According to HSE06, a neutral Zr vacancy (V_Zr) in a sheet of HfZrSSe₃ (48-site supercell) (remark: doubtful) has an ionisation energy of 6.40 eV.

At the PBEsol level, a neutral I vacancy (2-fold site) in a sheet of YI3 (32-atom cell) shows an out-of-plane distance between the outermost atoms of 4.673 Å, a mean outward displacement of first-shell atoms from the defect site of 0.052 Å and a maximum atomic displacement in the host lattice of 0.123 Å.